Computed values

[HSE06 + one-dimensional multiphonon theory] 4H-SiC, complex formed by a hydrogen interstitial and arsenic at the silicon position, on the quasi-cubic site of Si, net spin 1 μB at charge +1 and 0 μB at charge 0, in a metastable form at charge 0 (remark: one charge is never the lowest (negative U); other routes probably dominate; such values missed their lab check badly, and real capture can be far faster): direct nonradiative multiphonon electron capture cross section at T = 300 K, initial charge state +1 = 7.1e-19 cm², direct nonradiative multiphonon electron capture cross section at T = 150 K, initial charge state +1 = 5.1e-19 cm², direct nonradiative multiphonon electron capture cross section at T = 450 K, initial charge state +1 = 1.7e-18 cm², direct multiphonon rate coefficient for electron capture at T = 300 K into the defect with initial charge q = +1 = 1.4e-11 cm³/s, Ea of the electron capture cross section around 300 K, defect initially in charge state +1 = 0.04 eV
[HISS + one-dimensional multiphonon theory with HSE06 coupling] GaN, complex formed by magnesium at the gallium position and lithium at the gallium position, net spin 1 μB at charge 0 and 2 μB at charge -1, in a metastable form at charge 0 (remark: may be a broken-symmetry spin state; near or past the s-wave limit, so it only shows fast capture; such values missed their lab check badly, and real capture can be far faster): hole capture cross section by direct multiphonon emission at 300 K for the defect in charge state -1 = 1.1e-12 cm²
[HSE06 + one-dimensional multiphonon theory] monoclinic HfO2 (P21/c), Si on Hf's site next to a vacancy of O, on the O site with 3 Hf neighbours at a mean 2.08 Å, net spin 0 μB at charge -2 and 1 μB at charge -3, in a metastable form at charge -3 (remark: it has rearranged away from the named sites; one charge is never the lowest (negative U); such values missed their lab check badly, and real capture can be far faster): direct nonradiative multiphonon electron capture cross section at T = 300 K, initial charge state -2 = 2.9e-20 cm², direct nonradiative multiphonon electron capture cross section at T = 150 K, initial charge state -2 = 1.3e-22 cm², direct nonradiative multiphonon electron capture cross section at T = 450 K, initial charge state -2 = 3.2e-19 cm², direct multiphonon rate coefficient for electron capture at T = 300 K into the defect with initial charge q = -2 = 2.7e-13 cm³/s, Ea of the electron capture cross section around 300 K, defect initially in charge state -2 = 0.17 eV
[r2SCAN + one-dimensional multiphonon theory with HSE06 coupling] alpha-Al2O3, arsenic at the oxygen position, net spin 1 μB at charge +2 and 0 μB at charge +1 (remark: one charge is never the lowest (negative U); such values missed their lab check badly, and real capture can be far faster): hole capture cross section by direct multiphonon emission at 300 K for the defect in charge state +1 = 1.5e-20 cm²
[HSE06 + one-dimensional multiphonon theory] AlN, molybdenum at the aluminum position, net spin 4 μB at charge -1 and 5 μB at charge -2 (remark: such values missed their lab check badly, and real capture can be far faster): direct nonradiative multiphonon electron capture cross section at T = 300 K, initial charge state -1 = 6e-18 cm², direct nonradiative multiphonon electron capture cross section at T = 150 K, initial charge state -1 = 1.1e-18 cm², direct nonradiative multiphonon electron capture cross section at T = 450 K, initial charge state -1 = 1.2e-17 cm², direct multiphonon rate coefficient for electron capture at T = 300 K into the defect with initial charge q = -1 = 1.3e-10 cm³/s, Ea of the electron capture cross section around 300 K, defect initially in charge state -1 = 0.05 eV
[r2SCAN + one-dimensional multiphonon theory with HSE06 coupling] anatase TiO2, cobalt at the titanium position, net spin 4 μB at charge -1 and 3 μB at charge -2 (remark: a real capture probably passes through an excited state; from an extrapolated curve; such values missed their lab check badly, and real capture can be far faster): direct nonradiative multiphonon electron capture cross section at T = 300 K, initial charge state -1 = 4.9e-16 cm²
[HSE06 + one-dimensional multiphonon theory] Si, complex formed by a tellurium substitutional and a tin substitutional, net spin 1 μB at charge +1 and 0 μB at charge 0 (remark: depends on the cell's size; other routes probably dominate; such values missed their lab check badly, and real capture can be far faster): direct nonradiative multiphonon electron capture cross section at T = 300 K, initial charge state +1 = 3.9e-15 cm², direct nonradiative multiphonon electron capture cross section at T = 150 K, initial charge state +1 = 3.7e-15 cm², direct nonradiative multiphonon electron capture cross section at T = 450 K, initial charge state +1 = 4.6e-15 cm², direct multiphonon rate coefficient for electron capture at T = 300 K into the defect with initial charge q = +1 = 8e-08 cm³/s, Ea of the electron capture cross section around 300 K, defect initially in charge state +1 = 0.01 eV
[HISS + one-dimensional multiphonon theory with HSE06 coupling] baddeleyite (ZrO2), technetium at the zirconium position, net spin 1 μB at charge +2 and 2 μB at charge +1 (remark: the host also self-traps holes; such values missed their lab check badly, and real capture can be far faster): hole capture cross section by direct multiphonon emission at 300 K for the defect in charge state +1 = 4.3e-18 cm²